Computed values

intermetallic Ru4NiAl5 (space group C2/m), +3% strain along the [010] axis, no transverse cell relaxation / r2SCAN+rVV10 / density of electronic states g(E) within roughly 0.2 eV on either side of the Fermi level: 0.447 states/eV per atom / energy relative to the unstrained structure: 13.17 meV/atom / uniaxial tensile stress (negative in compression): 10.55 GPa